Y$_6$RuI$_{10}$ in P$\bar{1}$, (0 1 0) facet, I-terminated, with I and YI beneath, from the bulk band edges
functional: r2SCAN+rVV10
ionization energy: 4.1 eV